Calculated properties

| compound | symmetry | theory | volume [Å3/atom] |
|---|---|---|---|
| Pd6Ga2O9 | P2/m | DFT (r2SCAN) | 11.9 |